Calculated properties

Crystal; Symmetry; Case; Functional; Remark; Result
InP; F-43m, no. 216; glide on (111) with slip vector 1/2[1-10], shuffle set; HSE06 on r²SCAN geometries; not checked against measurements; unstable SFE with out-of-plane relaxation only 1064 mJ/m²
HfN; Fm-3m, no. 225; glide on (111) with slip vector 1/6[-1-12]; r2SCAN; not checked against measurements; "unstable SFE with out-of-plane relaxation only 1440 mJ/m²; fractional slip displacement at the energy maximum, relaxed only along the plane normal 0.55; ideal shear strength (atoms relaxed only normal to the slip plane) 24.19 GPa; generalized stacking fault energy (GSFE) at the end of the slip path, relaxed only normal to the fault plane 876 mJ/m²"
AlAs; F-43m, no. 216; glide on (111) with slip vector 1/2[1-10], shuffle set, free-hole concentration of 2×10²⁰ cm⁻³; PBEsol on r²SCAN geometries; not checked against measurements; unstable SFE with out-of-plane relaxation only 1011 mJ/m²
ZnS; F-43m; slip by 1/2[1-10] on (111), in the shuffle set; PBEsol on r²SCAN geometries; not checked against measurements; unstable SFE with out-of-plane relaxation only 937 mJ/m²
BN; F-43m, no. 216; glide on (001) with slip vector 1/2[110], interplanar spacing 0.90 Å at the slip plane; r2SCAN; not checked against measurements; "unstable SFE with out-of-plane relaxation only 14809 mJ/m²; fractional slip displacement at the energy maximum, relaxed only along the plane normal 0.5; ideal shear strength (atoms relaxed only normal to the slip plane) 190.13 GPa"
Rh; Fm-3m, no. 225; glide on (111) with slip vector 1/6[11-2], in-plane biaxial strain of +2% (positive = tensile); r2SCAN; not checked against measurements; "unstable SFE with out-of-plane relaxation only 482 mJ/m²; fractional slip displacement at the energy maximum, relaxed only along the plane normal 0.55; ideal shear strength (atoms relaxed only normal to the slip plane) 8.83 GPa; generalized stacking fault energy (GSFE) at the end of the slip path, relaxed only normal to the fault plane 210 mJ/m²"
O2Sn; P4_2/mnm, no. 136; shear displacement by [001] across the (110) plane, interplanar spacing 0.75 Å at the slip plane; HSE06 on r²SCAN geometries; not checked against measurements; unstable SFE with out-of-plane relaxation only 2202 mJ/m²
B2Hf; P6/mmm, no. 191; glide on (01-11) with slip vector 1/3[11-2-3], interplanar spacing 1.43 Å at the slip plane; LDA on r²SCAN geometries; not checked against measurements; unstable SFE with out-of-plane relaxation only 4650 mJ/m²
AlSb; F-43m, no. 216; glide on (111) with slip vector 1/2[1-10], on the shuffle plane, slip plane stretched equibiaxially by 2%; LDA on r²SCAN geometries; not checked against measurements; unstable stacking fault energy γ_usf with in-plane relaxation also allowed 814 mJ/m²
Al3Ti; I4/mmm, no. 139; shear displacement by [1-10] across the (112) plane, interplanar spacing 2.29 Å at the slip plane; r2SCAN; not checked against measurements; "unstable SFE with out-of-plane relaxation only 937 mJ/m²; fractional slip displacement at the energy maximum, relaxed only along the plane normal 0.25; ideal shear strength (atoms relaxed only normal to the slip plane) 10.70 GPa"
GaP; P6_3mc, no. 186; glide on (0001) with slip vector 1/3[2-1-10], shuffle set; PBEsol on r²SCAN geometries; not checked against measurements; unstable SFE with out-of-plane relaxation only 1423 mJ/m²
Zr; P6_3/mmc, no. 194; glide on (0001) with slip vector 1/3[1-100], ε_xx = ε_yy = −2%, with x and y in the plane; RPBE on r²SCAN geometries; not checked against measurements; "unstable SFE with out-of-plane relaxation only 262 mJ/m²; generalized stacking fault energy (GSFE) at the end of the slip path, relaxed only normal to the fault plane 215 mJ/m²"
NiSi; Pnma; slip by [010] on (001), between atomic planes 0.93 Å apart, axes b < a < c; RPBE on r²SCAN geometries; not checked against measurements; unstable SFE with out-of-plane relaxation only 1704 mJ/m²
InSb; F-43m, no. 216; glide on (111) with slip vector 1/2[1-10], shuffle-set slip, ε_zz = +3% (z along the slip-plane normal), with the work term for the corresponding constant stress; r2SCAN; not checked against measurements; "unstable stacking fault energy γ_usf with in-plane relaxation also allowed 698 mJ/m²; fractional slip displacement at the energy maximum, with lateral as well as normal relaxation 0.5"
Ru; P6_3/mmc, no. 194; glide on (10-11) with slip vector 1/3[-12-10]; PBEsol on r²SCAN geometries; not checked against measurements; unstable stacking fault energy γ_usf with in-plane relaxation also allowed 1631 mJ/m²
Si; Fd-3m, no. 227; glide on (111) with slip vector 1/6[11-2], glide set, electron-doped to 2×10²⁰ e⁻/cm³; PBEsol on r²SCAN geometries; not checked against measurements; "unstable SFE with out-of-plane relaxation only 1767 mJ/m²; generalized stacking fault energy (GSFE) at the end of the slip path, relaxed only normal to the fault plane 36.2 mJ/m²"